DFT results

At the r²SCAN level, YSc7B16 [P6/mmm, hexagonal] shows a cell volume per atom of 10.3 Å³ per atom.

At the r²SCAN+rVV10 level, Cd8Zn3AuTe12 [P1, triclinic] shows a mass density of 6.03 g/cm3, a formation energy with respect to competing phases of 41 meV per atom, an E_coh per atom of 2.51 eV per atom and a DOS at the Fermi level of 0.29 per eV per atom.

At the the study of doping limits (r²SCAN+rVV10, against HSE06's band edges) level, Na2GeSe3 [P2_1/c, monoclinic] shows an n-type doping limit below the CBM of 0.82 eV, a lowest Fermi level attainable by p-type doping, referenced to the VBM of 0.33 eV and a lower of the n-type and p-type doping limits of 0.33 eV.

According to r²SCAN (on a learned potential's structures, which DFT didn't relax again where its forces were small, with any size correction from that potential's own relaxations), CoAs2O6 [P-31m, trigonal] has an O vacancy migration barrier along the lowest-energy path of 1.30 eV.

At the r²SCAN level, the (100) surface plane of Eu3InO [Pm-3m, cubic] shows a ΔE_ads of undissociated NH3 at the r²SCAN level of -0.54 eV.

At the r²SCAN, against HSE06's band edges level, interstitial S in BaTiO3 [Amm2] shows a donor ionization energy of 1.63 eV and a trap depth of the deepest defect level, relative to the nearest band edge of 1.63 eV.

At the RPBE level, the (11-20) surface plane of Fe3Co2Al3 [R3m, rhombohedral] shows an E_ads(N) from RPBE of -0.74 eV.

According to r²SCAN+rVV10, CdMnI4 [C2/m, monoclinic] has a vertical energy gap from the conduction band edge to the next band up of 0.81 eV, a smallest energy separation to the next band among states near the valence band maximum of 0.05 eV, a smallest principal effective mass of holes of 0.40 m_e, a mh* along the heaviest direction of 9.25 m_e, an absolute VBM offset between spin channels of 0.50 eV and a splitting between the top two valence bands at the VBM of 0.11 eV.

According to r²SCAN, Cu2Mg11O13 [Immm, orthorhombic] has a cell volume per atom of 9.2 Å³ per atom.

At the r²SCAN level, the (001) surface plane of K2PdO2 [Immm, orthorhombic] shows an E_vac − E_VBM of 1.30 eV.

At the r²SCAN+rVV10 level, BaCu2Al3 [P6/mmm, hexagonal] shows a bulk modulus B0 of 77 GPa.

According to r²SCAN, the (100) surface plane of Ag4TeO5 [C2/c, monoclinic] (remark: may be polar) has a surface energy γ of 0.57 J m-2.

At the r²SCAN+rVV10 level, orthorhombic zinc germanium dinitride shows a bulk modulus B0 of 190 GPa.

At the r²SCAN level, thorium digermanide [Cmmm, orthorhombic] shows a rigidity modulus of 55 GPa and a Young's modulus E of 137 GPa.

At the r²SCAN level, MgCd3S4 [P-43m, cubic] shows a mass density of 4.12 g/cm3, a formation energy with respect to competing phases of 11 meV per atom and an E_coh per atom of 3.11 eV per atom.

According to r²SCAN+rVV10, Hf6Zn6N [Fd-3m] (remark: the magnetic order is undecided) has a magnetic moment per atom of 0.09 μB/atom.

At the r²SCAN level, AlGeSe3 [P-31m] shows a formation energy from the elements of -0.62 eV per atom.

At the r²SCAN, against HSE06's band edges level, Co on Ge's site in K2NiF4-type Ca2GeO4 [I4/mmm] shows a donor ionization energy of 4.27 eV, an acceptor ionisation energy (EA − EV) of 1.69 eV and a trap depth of the deepest defect level, relative to the nearest band edge of 1.69 eV.

At the r²SCAN level, the (11-20) surface of Hf2ZnAl3 [R-3m] shows a surface energy γ of 1.93 J m-2.

At the r²SCAN level, the (011) surface plane of Sc5Ni4Ge6 [Immm, orthorhombic] shows a ΔE_ads of undissociated CH4 at the r²SCAN level of -0.19 eV.

According to r²SCAN+rVV10, Sc4TeS2 [Cmcm, orthorhombic] has a bulk modulus B0 of 91 GPa.

At the r²SCAN+U+rVV10 level, alpha-molybdenum(V) chloride shows a rigidity modulus of 9 GPa and a Young's modulus E of 22 GPa.

At the r²SCAN level, the (011) surface plane of Hf4CuN2 [Cmcm, orthorhombic] shows a surface energy γ of 2.32 J m-2.

According to r²SCAN, the point defect Mg(i) in Hf3C2N [P-3m1, trigonal] has an E_bind (single Mg interstitial) of -8.55 eV, a voltage on addition of one Mg atom of -4.27 V, a volume occupied by a single inserted Mg atom of 18.9 Å3 and a Δμ_tot of the cell upon incorporation of a single Mg atom of 0.00 μB.